O<sub>2</sub>Ta (space group I4<sub>1</sub>/amd, tetragonal) was studied in r2SCAN meta-GGA, where its mean atoms-in-molecules (AIM) basin volume for Ta equals 10.1 Å3 and its mean atoms-in-molecules (AIM) basin volume for O equals 12.6 Å3.

CeO<sub>8</sub>PbSr<sub>4</sub> (space group P2/m, monoclinic) was studied in r2SCAN meta-GGA, where its mean atoms-in-molecules (AIM) basin volume for Sr equals 16.9 Å3, its mean atoms-in-molecules (AIM) basin volume for Pb equals 15.1 Å3, its mean atoms-in-molecules (AIM) basin volume for Ce equals 16.0 Å3 and its mean atoms-in-molecules (AIM) basin volume for O equals 15.7 Å3.

Al<sub>2</sub>Pt<sub>4</sub>ScY (space group P-6m2, hexagonal) was studied in r2SCAN meta-GGA, where its mean atoms-in-molecules (AIM) basin volume for Y equals 14.1 Å3, its mean atoms-in-molecules (AIM) basin volume for Sc equals 10.4 Å3, its mean atoms-in-molecules (AIM) basin volume for Pt equals 26.0 Å3 and its mean atoms-in-molecules (AIM) basin volume for Al equals 6.9 Å3.

NiRhSi (space group P4/nmm, tetragonal) was studied in r2SCAN meta-GGA, where its mean atoms-in-molecules (AIM) basin volume for Ni equals 10.5 Å3, its mean atoms-in-molecules (AIM) basin volume for Rh equals 15.8 Å3 and its mean atoms-in-molecules (AIM) basin volume for Si equals 9.8 Å3.